Computed values

As2 V3 (P4/m), Ga dopant on an As site (Ga_{As}) (8-fold site), 1 in 16
functional: DFT (PBEsol)
near-Fermi-level density of states (DOS, window half-width ≈ 0.4 eV): 0.818 states/eV per atom
spin polarization near the Fermi level: 8.24 %
net spin magnetic moment per cell: 4.099 Bohr magnetons
maximum spin magnetic moment on a single atom: 0.792 Bohr magnetons